Computed values

r2SCAN gives P incorporated on the Si sublattice in N2OSi2 (space group Cmc21, No. 36) (charge +1, atom: N with 1 P at 1.64 Å and 2 Si at 1.77 to 1.78 Å, 1.6 Å from the defect) a Bader charge of N (ground state) of -2.23 e and a change in the Bader charge of N (from the perfect crystal) of 0.08 e.

r2SCAN on r2SCAN+rVV10 geometries predicts that an N atom (in C8H20N2Si; bonded to H, C and Si) of reacted SiH2(NHtBu)2 (split into C8H21N2Si (on Ru) and H (on Ru)) on bare Ru(0001) (coverage 0.63 per nm²) (remark: other products may be lower) has a Bader charge of N (ground state) of -1.57 e, a Bader charge of N (with the core hole, counting its charge) of -1.39 e and an adsorbate's gain of Bader electrons with the core hole (which overstates the charge transfer) of 0.65.

r2SCAN predicts that interstitial N in Ta (space group Im-3m) (108-site supercell) has a Bader charge of N of -1.78 e, a shortest N-Ta distance of 2.03 Å, a coordination number of N of 6, a relaxation volume of 6.8 Å³, a lowest principal value of the elastic dipole tensor of 5.7 eV and a middle principal value of the elastic dipole tensor of 5.7 eV.

r2SCAN on r2SCAN+rVV10 geometries predicts that an N atom (bonded to C) of gaseous acetonitrile (MeCN) (gas phase, single molecule) has a Bader charge of N (ground state) of -1.23 e and a Bader charge of N (with the core hole, counting its charge) of -0.96 e.

r2SCAN on r2SCAN+rVV10 geometries predicts that an N atom (bonded to H, N and C) of intact adsorbed benzotriazole on dried a-SiO2 with strained, exposed Si atoms and 1.4 free OH groups per nm² (adsorbed at an areal density of 0.69/nm²) (remark: one small patch, and a learned potential made the glass; the surface is metastable, as it has a lower form; less sure, as electrons probably drifted into a level that the hole pulls down) has a Bader charge of N (with the core hole, counting its charge) of -0.93 e and an adsorbate's gain of Bader electrons with the core hole (which overstates the charge transfer) of 0.15.

r2SCAN predicts that an N atom (bonded to 5 Ti at 2.12 to 2.15 Å and 1 Zr at 2.64 Å; in the electrode's outer plane) in a stack of amorphous ZrO2 layer between (001)-oriented TiN electrodes with an additional 5.2 oxygen atoms per square nanometre (remark: one small model of the interface) has a Bader charge of N (ground state) of -1.73 e.

r2SCAN gives an N atom (bonded to 5 Ta at 2.03 to 2.15 Å; 4.3 Å into the electrode from the electrode's outer plane) in a stack of TaN–monoclinic HfO2–TaN junction with all three layers (001)-oriented (remark: one small model of the interface; the stack has a lower, rebuilt form) a Bader charge of N (ground state) of -1.68 e.

r2SCAN predicts that antisite N on the Si sublattice in β-N4Si3 (space group P63/m, No. 176) (charge state +1) has a Bader charge of N (one atom 3.4 Å from the defect's centre) of -2.31 e.

r2SCAN gives N in an interstitial position in Al2Cu (space group I4/mcm, No. 140) (ground-state configuration, N adjacent to 4 Al) a Bader charge of N of -2.42 e and a Bader volume of N of 15.5 Å³.

r2SCAN on r2SCAN+rVV10 geometries gives an N atom (bonded to 2 Si and Sn; one of 2 alike) of gaseous bis(bis(trimethylsilyl)amido)tin (Sn(hmds)2) (gas phase, single molecule) a Bader charge of N (ground state) of -2.09 e and a Bader charge of N (with the core hole, counting its charge) of -1.62 e.

r2SCAN on r2SCAN+rVV10 geometries predicts that an N atom (in C9H24HfN3; bonded to 2 C and Hf; accepting an H bond from O) of the adsorbed product of the step O-H* + Hf(NEtMe)4 → O-Hf(NEtMe)3* + HNEtMe on hydroxyl-terminated bixbyite In2O3(111) with 3.4 bridging OH groups per square nanometer (adsorbed at an areal density of 0.56/nm²) (remark: the product may have lower forms; less sure, as electrons probably drifted into a level that the hole pulls down) has a Bader charge of N (with the core hole, counting its charge) of -1.21 e and an adsorbate's gain of Bader electrons with the core hole (which overstates the charge transfer) of 0.21.

r2SCAN on r2SCAN+rVV10 geometries predicts that an N atom (bonded to 2 H and N; accepting an H bond from O, donating an H bond to O) of intact adsorbed N2H4 on amorphous HfO2 bearing 6.7 OH groups per square nanometer (adsorbed at an areal density of 0.84/nm²) (remark: one small patch, and a learned potential made the glass) has a Bader charge of N (ground state) of -0.82 e, a Bader charge of N (with the core hole, counting its charge) of -0.91 e and an adsorbate's gain of Bader electrons with the core hole (which overstates the charge transfer) of 0.18.

r2SCAN predicts that Sb incorporated on the Ga sublattice in wurtzite GaN (charge state +2) has a Bader charge of N (mean over 4 atoms 2.0 Å from the defect's centre) of -1.57 e, a Bader charge of N (one atom 3.2 Å from the defect's centre) of -1.62 e, a Bader charge of Ga (mean over 3 atoms 3.2 Å from the defect's centre) of 1.62 e and a Bader charge of Ga (mean over 9 atoms 3.3 Å from the defect's centre) of 1.62 e.

r2SCAN gives N_i diffusion in Ti (space group P63/mmc, No. 194) (at the highest-energy transition state for diffusion along [001], N coordinated by 5 Ti) a Bader charge of N of -1.78 e and a Bader volume of N of 12.3 Å³.

r2SCAN gives Zn incorporated on the Al sublattice in wurtzite AlN (charge -1, atom: N with 3 Al at 1.84 to 1.85 Å and 1 Zn at 2.02 Å, 2.0 Å from the defect) a Bader charge of N (ground state) of -2.26 e and a change in the Bader charge of N (from the perfect crystal) of 0.15 e.

r2SCAN on r2SCAN+rVV10 geometries gives an N atom (bonded to H, and to 3 Si of the surface) of intact adsorbed NH on bare CoSi2(111), ending in a Si-Co-Si trilayer (coverage 0.91 per nm²) (remark: a bond of the surface opens) a Bader charge of N (ground state) of -1.92 e, a Bader charge of N (with the core hole, counting its charge) of -1.59 e and an adsorbate's gain of Bader electrons with the core hole (which overstates the charge transfer) of 0.46.

r2SCAN on r2SCAN+rVV10 geometries gives an N atom (bonded to 2 H and C, and to Al of the surface) of intact adsorbed aniline on bare (110) face of NiAl (adsorbed at an areal density of 1.08/nm²) a Bader charge of N (ground state) of -1.39 e, a Bader charge of N (with the core hole, counting its charge) of -1.40 e and an adsorbate's gain of Bader electrons with the core hole (which overstates the charge transfer) of 0.38.

r2SCAN on r2SCAN+rVV10 geometries gives an N atom (in C2H6N; bonded to 2 C, and to 2 W of the surface) of the adsorbed product of the step SiMe3(NMe2) → SiMe3* + NMe2* on W(110) (clean surface) (adsorbed at an areal density of 0.88/nm²) (remark: the product may have lower forms) a Bader charge of N (ground state) of -1.23 e, a Bader charge of N (with the core hole, counting its charge) of -1.21 e and an adsorbate's gain of Bader electrons with the core hole (which overstates the charge transfer) of 0.57.

r2SCAN on r2SCAN+rVV10 geometries gives an N atom (bonded to H, C and N) of intact adsorbed benzotriazole on Ir(111) (clean surface) (adsorbed at an areal density of 0.98/nm²) a Bader charge of N (ground state) of -0.85 e, a Bader charge of N (with the core hole, counting its charge) of -0.97 e and an adsorbate's gain of Bader electrons with the core hole (which overstates the charge transfer) of 0.83.

r2SCAN gives H in an interstitial position paired with O incorporated on the N sublattice in BN (space group F-43m, No. 216) (charge 0, atom: N with 4 B at 1.53 to 1.59 Å, 1.9 Å from the defect) a Bader charge of N (ground state) of -2.20 e and a change in the Bader charge of N (from the perfect crystal) of -0.01 e.

r2SCAN on r2SCAN+rVV10 geometries predicts that an N atom (bonded to 2 C and Zr) of intact adsorbed Zr(NMe2)4 on bare (100) face of TiN (adsorbed at an areal density of 0.86/nm²) (remark: the hole is probably overscreened in this small cell; a charge-transfer final state, so the main line may lie higher) has a Bader charge of N (with the core hole, counting its charge) of -1.19 e and an adsorbate's gain of Bader electrons with the core hole (which overstates the charge transfer) of 0.76.

r2SCAN on r2SCAN+rVV10 geometries predicts that an N atom (in N2; bonded to N) of reacted N2O (split into N2 (on Rh) and O (on Rh)) on bare Rh(111) (coverage 1.01 per nm²) (remark: other products may be lower) has a Bader charge of N (ground state) of 0.39 e, a Bader charge of N (with the core hole, counting its charge) of -0.63 e and an adsorbate's gain of Bader electrons with the core hole (which overstates the charge transfer) of 0.96.

r2SCAN on r2SCAN+rVV10 geometries predicts that an N atom (in C6H4N3; bonded to N and C; accepting an H bond from O) of reacted benzotriazole (split into C6H4N3 (on Zr) and H (on O)) on ZrO2(-111) (monoclinic, hydroxylated, bridging OH at 4.5 nm⁻²) (adsorbed at an areal density of 0.75/nm²) (remark: other products may be lower) has a Bader charge of N (ground state) of -0.72 e, a Bader charge of N (with the core hole, counting its charge) of -0.80 e and an adsorbate's gain of Bader electrons with the core hole (which overstates the charge transfer) of 0.20.

r2SCAN on r2SCAN+rVV10 geometries predicts that an N atom (bonded to 2 C and Zr, and to Si of the surface; one of 2 alike) of intact adsorbed Zr(NMe2)4 on clean Si(100)-p(2×2) surface with asymmetric dimers (adsorbed at an areal density of 0.85/nm²) has a Bader charge of N (ground state) of -1.53 e, a Bader charge of N (with the core hole, counting its charge) of -1.35 e and an adsorbate's gain of Bader electrons with the core hole (which overstates the charge transfer) of 0.23.

r2SCAN on r2SCAN+rVV10 geometries gives an N atom (in C6H18N3Ti; bonded to 2 C and Ti, and to Zn of the surface; one of 2 alike) of reacted Ti(NMe2)4 (split into C6H18N3Ti (on O and Zn) and C2H6N (on Ga)) on bare, unpassivated amorphous InGaZnO4 (adsorbed at an areal density of 0.86/nm²) (remark: one small patch, and a learned potential made the glass; other products may be lower) a Bader charge of N (ground state) of -1.28 e, a Bader charge of N (with the core hole, counting its charge) of -1.20 e, an adsorbate's gain of Bader electrons with the core hole (which overstates the charge transfer) of 0.25 and a range of the initial-state N 1s shifts over the like atoms (highest less lowest) of 0.21 eV.

r2SCAN on r2SCAN+rVV10 geometries gives an N atom (bonded to 3 C and Al) of intact adsorbed AlH3(NMe3) on bare, unpassivated NiSi(010) (space group No. 62, Pnma setting, b shortest) (adsorbed at an areal density of 0.89/nm²) (remark: the thin slab distorts; the surface is metastable, as it has a lower form; at best metastable, as a reacted form is lower) a Bader charge of N (ground state) of -1.29 e.

r2SCAN on r2SCAN+rVV10 geometries gives an N atom (bonded to 3 C, and to Mo of the surface) of intact adsorbed NMe3 on O-covered Mo(110) (0.50 ML, threefold sites, 2×1) (adsorbed at an areal density of 0.89/nm²) a Bader charge of N (ground state) of -1.10 e, a Bader charge of N (with the core hole, counting its charge) of -1.12 e and an adsorbate's gain of Bader electrons with the core hole (which overstates the charge transfer) of 0.30.

r2SCAN gives an N atom (bonded to 6 Ti at 2.10 to 2.12 Å; 4.2 Å into the electrode from the electrode's outer plane) in a stack of TiN(001)/HfO2(010)/TiN(001) heterostructure with HfO2 in the monoclinic phase (remark: one small model of the interface; the stack has a lower, rebuilt form) a Bader charge of N (ground state) of -1.82 e.

r2SCAN gives interstitial nitrogen at a coherent (111) twin boundary in Cu (space group Fm-3m, No. 225) a Bader charge of N (on the lowest site in the fault) of -1.25 e, a distance from N to its nearest atom (on the lowest site in the fault) of 1.912 Å, a Bader charge of N (far from the fault) of -1.26 e, a distance from N to its nearest atom (far from the fault) of 1.913 Å and a relaxation volume (far from the fault) of 9.9 Å³.

r2SCAN predicts that an N atom (bonded to 5 Ti at 2.03 to 2.13 Å; 3.5 Å from the defect's centre; in the electrode's outer plane against the amorphous HfO2) at Si on Hf's site (3.4 Å into the amorphous HfO2 from the electrode's outer plane) in a stack of a-HfO2/a-SiO2 between TiN(001) electrodes with 1.7 extra O atoms per nm² (remark: one small model of the interface; includes a wider rearrangement of the stack) has a Bader charge of N (ground state) of -1.69 e.

r2SCAN predicts that N in an interstitial position in AlOs (space group Pm-3m, No. 221) (ground-state configuration, N adjacent to 2 Al and 4 Os) has a Bader charge of N of -1.68 e and a Bader volume of N of 9.2 Å³.

r2SCAN on r2SCAN+rVV10 geometries predicts that an N atom (bonded to 2 C and Si; one of 4 alike) of gaseous tetrakis(dimethylamino)silane (Si(NMe2)4) (isolated molecule) has a Bader charge of N (ground state) of -1.56 e and a Bader charge of N (with the core hole, counting its charge) of -1.34 e.